Crystal	Case	Theory	Remark	Result
F at the (10-13)[1-210] symmetric tilt grain boundary in hcp Ru	1.5 solute atoms per nm²	r2SCAN meta-GGA	this method missed its lab check	strongest-binding-site segregation energy, relative to the most stable site in bulk Ru (negative if bound) -1.56 eV
interfacial diffusion of Re at the Ru(0001)/TiN(111) coincidence interface with Ti-terminated TiN	domain-matched at 16:13 surface unit cells, 13.9° twist, TiN carrying strains of 0.3% and 0.3%	DFT (PBEsol)	the same calculation in r2SCAN missed its lab check; an idealized interface	energy of the segregated solute minus that at its most stable site in bulk Ru -0.06 eV